Computed values

At the r²SCAN+rVV10 level, a shorted capacitor of wurtzite Al0.67Sc0.33N (0001) between Ti-ended TiN(111) electrodes (8 cation planes thick, ordered alloy with zigzag chains of the rarer cation, rock-salt TiN strained to fit the film, abrupt single-domain model, with Mo in place of the metal of the electrode's first plane at its top interface, polarized away from the top interface) (remark: not checked against measurements; the electrode is strained by up to 5.6%; an electrode reconstructed) shows an out-of-plane polarization in the film's middle as a share of the bulk's of 104 %.

At the HSE06 on r²SCAN geometries level, a Ga atom (neighbours O at 1.86, 1.87, 1.95, 1.95 and 1.97 Å; nearest metal In at 2.95 Å; 5.31 Å from the defect) at an O vacancy with one H 2.4 Å away (charge 0; as H on metal; the missing O was bonded to 1 In and 2 Ga; the metals nearest to the vacant site are In at 1.8 Å, In at 2.4 Å, Ga at 2.6 Å, Zn at 3.0 Å and Ga at 3.5 Å) in amorphous In-Ga-Zn oxide (In:Ga:Zn = 2:1:1) (remark: a learned potential made the glass; this form is never the stable one in HSE06) shows a net s spin on the atom (in its PAW sphere) of 0.001 electrons, a net p spin on the atom (in its PAW sphere) of 0.001 electrons and a net d spin on the atom (in its PAW sphere) of 0.001 electrons.

According to optB88-vdW//rev-vdW-DF2, the elementary step CH₃CH(CH₃)OH* → CH₃C(CH₃)OH* + H* on Rh(111) precovered with 1.9 cyclopentadienyl groups per nm² (surface cell area 1.57 nm²) (remark: the same calculation in rev-vdW-DF2 missed its lab check on clean surfaces' barriers; any barrier to entering the layer is left out) has an energy of the transition state relative to the gas-phase reactant of 0.06 eV.

At the r²SCAN-D4/SMD//B3LYP-D4 with no outer waters level, the aqueous conversion of [TiO(C2H6O2)(H2O)3]²⁺ (distorted octahedral, singlet, ligand bound by 2 alcohol OH, protonated at coordinated alcohol O ×2) to [TiO(C2H6O2)(H2O)4]²⁺ (octahedral, singlet, ligand bound by 1 alcohol OH, protonated at alcohol O and coordinated alcohol O) (balanced by liquid water; ligand, in any protonation state: ethylene glycol) (remark: not checked against measurements) shows a standard Gibbs energy change at 25 °C of 10.4 kJ/mol.

According to HSE06//r²SCAN+rVV10, the reaction 1/2 F2(g) → F(surface) on initially bare GaAs(110), after adsorbing 13.3 F per nm² (1.35 nm² cell) (remark: r2SCAN+rVV10 missed its lab check on metals; a rebuilt layer, which a real surface needn't reach) has a mean reaction energy (from zero up to this coverage) of -3.34 eV and a mean reaction energy (from 11.8 per nm² up to this coverage) of -3.35 eV.

According to LAK on r²SCAN geometries, an O atom (bonded to 2 In and 2 Zn; 2.82 Å from the defect) at interstitial H (charge -1; as H on metal; nearest metals Zn at 1.7 Å, Zn at 1.8 Å, Zn at 2.8 Å, Zn at 3.1 Å and In at 3.5 Å) in amorphous In-Zn oxide (In:Zn = 1:1) (remark: such values missed their lab check; a learned potential made the glass; usually not the lowest form at this charge) has a quadrupole coupling C_Q of ¹⁷O of 2.68 MHz.

At the r²SCAN ΔSCF level, Hf on Si's site next to S on O's site in alpha-quartz SiO2 (P3221) (charge 0, atom: S with 1 Si at 2.05 Å and 1 Hf at 2.37 Å, part of the defect) (remark: such values missed their lab check, which had only other elements) shows a core-level S 2p binding-energy shift (relative to S on O's site at charge 0) of -0.50 eV, an initial-state part of the S 2p shift (relative to S on O's site at charge 0) of -0.28 eV and a final-state (screening) part of the S 2p shift (relative to S on O's site at charge 0) of -0.22 eV.

At the hybrid DFT (HSE06) level, an Au atom occupying a Ti lattice site in tetragonal strontium titanium oxide (I4/mcm) (charge 0, spin 1/2, about C1 symmetry, nucleus: Au with 6 O at 1.98 to 2.15 Å, part of the defect and with the most spin) (remark: transition-metal guests' couplings missed their lab check; this charge is never the stable one; some of the distortion may be the host's own; the orbital term is left out, and may be large) shows an isotropic ¹⁹⁷Au hyperfine coupling a of -58.4 MHz and an axial ¹⁹⁷Au hyperfine coupling b (A∥ = a + 2b) of 19.9 MHz.

At the r²SCAN+rVV10 level, the reaction OH(surface) + HBr(g) → Br(surface) + H2O(g) on rutile SnO₂(110) hydroxylated with 4.7 terminal + 4.7 bridging OH nm⁻², with 2.3 OH nm⁻² exchanged for Br (1.29 nm² surface cell) (remark: not checked against measurements; sensitive to the slab's thickness) shows a mean reaction energy (from zero up to this coverage) of -0.45 eV and a mean reaction energy (from 0.8 per nm² up to this coverage) of -0.42 eV.

According to PBEsol at r²SCAN's lattice, a C atom occupying an O lattice site complexed with an Y atom occupying a Zr lattice site in monoclinic zirconium oxide (P2₁/c) (charge -1, at a 4-fold site of O, C1 symmetry, local vibrational mode: the only one, an asymmetric Zr-C-Zr stretch) (remark: its lab check passed, but had no case like this; may lie within the host's longitudinal optical band) has a harmonic wavenumber of 803 cm-1.

At the harmonic transition-state theory on RPBE//rev-vdW-DF2 level, the surface step AlH₂(N(CH₃)₂)* → AlH(N(CH₃)₂)* + H* on the Al/Ru-terminated RuAl(110) surface shows a log10 of the forward rate constant in s⁻¹ (200 °C) of 12.2, a log10 of the forward rate constant in s⁻¹ (300 °C) of 12.4, a log10 of the forward rate constant in s⁻¹ (400 °C) of 12.5 and a log10 of the reaction probability per collision from the gas (300 °C) of 0.0.

At the RPBE-D3(0) on r²SCAN+rVV10 geometries level, one F atom on free-standing monolayer h-BN, 21.8° tilt grain boundary (pentagons and heptagons, N–N bonds) (as landed from below on the face-asymmetric relaxed defect (upper side defined)) shows a net spin moment of 1 μB.

At the RPBE on r²SCAN geometries level, antimony in place of an tungsten atom in amorphous W₃₉Si₂₃N₃₈ (mean value over the sites sampled) (remark: not checked against measurements; a learned potential made the glass; some hops differ from the host atom's; sites were chosen for an easy hop of the host's atom) shows a binding energy to a neighbouring W vacancy (positive if they attract) of 0.59 eV and an activation energy of the vacancy hop relative to W's own (barrier difference less binding) of -0.93 eV.

According to DFT (PBEsol), Nd-doped wurtzite AlN with Nd on 4.17% of cation sites (zero stress, single Al₄₆Nd₂N₄₈ SQS, homogeneous polarization switching via the nonpolar h-BN-like phase) (remark: not checked against measurements) has a switching barrier of 211.6 meV per formula unit, an energy of the reversed state relative to the start, with the dopants left in place of 0.0 meV per formula unit and a spontaneous polarization (half the charge switched along c) of 130.5 μC/cm².

At the r²SCAN+rVV10 level, a shorted capacitor of wurtzite Al0.67Sc0.33N (0001) on Mo(110) and under Ti-ended TiN(111) (8 cation planes thick, ordered alloy with zigzag chains of the rarer cation, bcc Mo and rock-salt TiN strained to fit the film, abrupt single-domain model, polarized toward the top interface, planes counted from the interface that the polarization points away from) (remark: not checked against measurements; the top electrode is strained by up to 5.6%) shows an out-of-plane polar cation-anion offset in cation plane 1 of 0.55 Å, an out-of-plane polar cation-anion offset in cation plane 2 of 0.52 Å, an out-of-plane polar cation-anion offset in cation plane 3 of 0.53 Å, an out-of-plane polar cation-anion offset in cation plane 4 of 0.53 Å, an out-of-plane polar cation-anion offset in cation plane 5 of 0.53 Å and an out-of-plane polar cation-anion offset in cation plane 6 of 0.53 Å.

At the LDA on PBEsol geometries level, randomly placed Si atoms on Lu sites in LuSi (Cmcm) (6.2 per 100 lattice sites, or 12% of the Lu sites) (remark: many defects may have changed form on relaxing) shows a density of states at the Fermi level of 0.47 states/(eV atom).

According to r²SCAN+rVV10, a single Fe_ad on Si(111) with all top-layer Si atoms singly H-terminated (surface reaction allowed) (remark: this method missed its lab check; an atom lies within the surface; it reacts with the surface, and a lower structure may well be missing) has a binding energy against the free atom (positive if bound) of 3.21 eV.

At the r²SCAN+rVV10 level, a 3-atom In cluster on W(110), with half a layer of O in threefold hollows (2×1) (lowest heaped or upright form) shows a shortest In-In distance within the cluster of 3.05 Å, a shortest distance to a surface O atom of 2.58 Å, a net Bader charge on the cluster of 0.81 e, a net Hirshfeld spin moment on the cluster of 0.0 μB and an adhesion energy against the free cluster frozen in this shape (positive if bound) of 4.56 eV.

According to rev-vdW-DF2, Al(MeCp)Cl2 adsorbed on Al-terminated D023-ZrAl3(110) (remark: this method missed its lab check on binding energies) has a harmonic free energy of adsorption at 10 Pa (200 °C) of -1.02 eV, a harmonic free energy of adsorption at 10 Pa (300 °C) of -0.74 eV and a harmonic free energy of adsorption at 10 Pa (400 °C) of -0.47 eV.

According to r²SCAN on HSE06 geometries, a Hf atom occupying an Al lattice site in theta-aluminium oxide (charge 0, spin 1/2, on the Al site with 6 O at a mean 1.93 Å, about Cs symmetry, nucleus: O with 3 Al at 1.80 to 1.99 Å and 1 Hf at 2.25 Å, 2.25 Å from the atom with the most spin, mean of 2 alike) has a quadrupole coupling eQVzz/h of ¹⁷O of 1.29 MHz and a net spin on the atom (in its Voronoi cell) of 0.019 electrons.

At the DFT (PBEsol) level, Ru diffusing along a symmetric Σ5 (310)[001] tilt boundary in BCC molybdenum (remark: the same calculation in r2SCAN missed its lab check) shows a migration barrier of the Ru interstitial or interstitialcy (along [001]) of 0.80 eV and a migration barrier of the Ru interstitial or interstitialcy (along [1-30]) of 0.80 eV.

At the DFT (r2SCAN) level, antipolar orthorhombic (Pbca) ZrO2 with N on 3.12% of the anion sites and Cl on 3.12% of the anion sites (no applied stress or strain, modeled with a Zr₃₂O₆₀N₂Cl₂ cell) (remark: not checked against measurements) shows a shortest edge of the pseudocubic cell of 5.084 Å, a middle edge of the pseudocubic cell of 5.133 Å and a longest edge of the pseudocubic cell of 5.300 Å.

At the optB86b-vdW level, 6-layer WSe₂ in the AbA CaC AbA BcB AbA BcB stacking sequence (stacking order: bottom → top, anions: uppercase) (remark: not checked against measurements) shows a mean electrostatic potential at layer 2's atoms minus layer 1's (from the bottom) of 57.3 mV, a mean electrostatic potential at layer 3's atoms minus layer 2's (from the bottom) of -49.4 mV, a mean electrostatic potential at layer 4's atoms minus layer 3's (from the bottom) of -48.8 mV, a mean electrostatic potential at layer 5's atoms minus layer 4's (from the bottom) of 47.6 mV and a mean electrostatic potential at layer 6's atoms minus layer 5's (from the bottom) of -57.3 mV.

According to binary-encounter-Bethe (BEB) theory on Hartree-Fock orbitals with an ωB97M-V threshold, gaseous GeH3(OtBu) (name: (tert-butoxy)germane) (remark: this method missed its lab check) has a peak total electron-impact ionization cross section of 16.1 Å².

According to DD-r²SCAN + one-dimensional multiphonon theory with HSE06 coupling, a Ti vacancy defect in rutile titania (spin state with total moment 1 μB for defect charge -1 and 0 μB for defect charge -2, metastable form of the defect at charge -2) (remark: one charge is never the lowest (negative U); depends on the cell's size; other routes probably dominate; such values missed their lab check badly, and real capture can be far faster) has a direct multiphonon capture cross-section at 300 K (electron capture at charge -1) of 7.6e-17 cm².

According to rev-vdW-DF2, dimethylamine (DMA) on clean Au(111) (molecular adsorbate, areal density 0.86 nm⁻²) (remark: the same calculation in r2SCAN+rVV10 missed its lab check; the real surface's reconstruction is left out) has an adsorption energy (negative if bound) of -0.87 eV.

At the collision-limit rate theory on ωB97M-V//ωB97X-D3(BJ) level, the gas-phase ligand-exchange reaction Ti(CH₃)F₃ + Al(CH₃)₃ → Ti(CH₃)₂F₂ + Al(CH₃)₂F (remark: not checked against measurements; no saddle was found, and the real rate may be far lower) shows a log10 of an upper bound on the reaction probability per collision (100 °C, high-pressure limit) of -0.2, a log10 of an upper bound on the reaction probability per collision (200 °C, high-pressure limit) of -0.2, a log10 of an upper bound on the reaction probability per collision (300 °C, high-pressure limit) of -0.1 and a log10 of an upper bound on the reaction probability per collision (400 °C, high-pressure limit) of -0.1.

At the DFT (r2SCAN) level, an O atom (bonded to 3 In; 2.16 Å from the defect) at interstitial H (charge -1; as a hydroxyl; nearest metals In at 2.4 Å, Zn at 2.5 Å, In at 2.7 Å, In at 2.9 Å and In at 2.9 Å) in amorphous In-Zn oxide (In:Zn = 5:1) (remark: such values missed their lab check; a learned potential made the glass; it may ionize in a larger cell; metals trap two of the electrons, and in HSE06 such forms are almost never as stable as charge +1) shows a quadrupole coupling C_Q of ¹⁷O of 4.58 MHz and a field-gradient asymmetry η of 0.34.

At the PBEsol ΔSCF on r²SCAN+rVV10 geometries level, a Mo atom (in F4Mo; bonded to 4 F, and to 2 O of the surface) of reacted MoF6 (split into F4Mo (on Hf and O) and 2 × F (on Hf)) on bare monoclinic-phase HfO₂ (001) substrate (0.95 nm⁻² coverage) (remark: its lab check passed, but had no case like this; the surface is metastable, as it has a lower form; its calibration, in a metal, may not carry over; other products may be lower; less sure, as electrons probably drifted into a level that the hole pulls down; functionals disagree widely; less sure for a transition metal in a compound) shows a core-level Mo 3d5/2 binding energy (from the vacuum level of the adsorbate-free surface, calibrated to one measured line) of 239.39 eV.

At the LAK on r²SCAN geometries level, β-Ga2O3 (C2/m) with Pb on 8.33% of the Ga sites (3.2×10²¹ cm⁻³) (periodic array of neutral dopants, site beside 6 O, at the undoped r2SCAN lattice, site symmetry m, no spin-orbit coupling) (remark: not checked against measurements; its carriers are neither clearly free nor bound) shows a calculated mean energy of the majority-spin Pb s level in the gap (above the valence band edge) of 2.27 eV, a calculated bottom of the majority-spin Pb s level in the gap (above the valence band edge) of 1.76 eV, a calculated top of the majority-spin Pb s level in the gap (above the valence band edge) of 2.45 eV, a filling of the majority-spin Pb s level in the gap of 98 % and a share on Pb of the majority-spin Pb s level in the gap of 38 %.

According to DFT (r2SCAN), O-deficient site (V_O) with 2 H added, close to the a-ZrO₂/a-Al₂O₃ interface (0.1 Å deep in a-Al₂O₃, measured from interface 1) (remark: one site in one model; not checked against measurements) has a binding energy (positive if bound) relative to 2 separate atoms of interstitial H 4.7 Å into the amorphous Al2O3 (Fermi level at the CBM of amorphous ZrO2) of 0.68 eV.

At the PBEsol ΔSCF on HSE06 geometries level, an O atom (bonded to 3 Si at 1.78 to 1.92 Å; 4.4 Å from the defect's centre; 1.7 Å into the amorphous SiO2 from the interface) at an O vacancy (charge +2; 5.2 Å into the amorphous SiO2 from the interface) in a stack of SiO₂/Si₃N₄ (remark: atoms' shifts narrowly missed their lab check; one small model of the interface) shows a final-state (screening) part of the O 1s shift (relative to the mean line inside the amorphous SiO2 without the defect) of -0.93 eV.